Calculated properties

compound & space group & case & method & remark & calculated lowest direct bandgap [eV] \\
\hline
Cs$_{2}$CuAuCl$_{2}$Br$_{4}$ & #139 & (100) face, 3.7-Å-thick slab & GGA-PBEsol & doubtful: the gap is so narrow that the bands may be crossed or inverted & 0.108 \\
Ga$_{2}$AlP$_{3}$ & #5 & - & r2SCAN+D4 & - & 1.948 \\
cesium thorium iodide Cs2ThI6 & P-3m1 & (10-10) surface plane, 7.2 Å film & GGA-PBEsol & - & 3.185 \\
KRhTe$_{2}$ & #164 & - & TM & - & 0.928 \\
YbCeSe$_{3}$ & #63 & (110) face, 7.6-Å-thick slab & r²SCAN & doubtful: the gap is so narrow that the bands may be crossed or inverted; 4f levels left out & 0.121 \\
MgCdO2 & Pmmn & (010) surface, 4.5 Å film & r²SCAN & - & 2.079 \\
ScCuO$_{2}$ & - & (11$\bar{2}$0) surface slab, ~10 Å thick & HSEsol & - & 3.644 \\
BaMgBiH & #129 & (101) face, 8.4-Å-thick slab & GGA-PBEsol & - & 1.215 \\
NaAlSe$_{2}$ & #140 & (100) face, 11.3-Å-thick slab & GW (G0W0@r2SCAN) & - & 4.390 \\
SrYCuSe$_{3}$ & #11 & - & r²SCAN & - & 0.900 \\
AuCuF$_{6}$ & #14 & (010) face, 5.5-Å-thick slab & GGA-PBEsol & - & 0.232 \\
HfZrS$_{2}$Se$_{2}$ & #8 & 2D sheet, number of layers: 2 & HSE06+D3 & - & 1.497 \\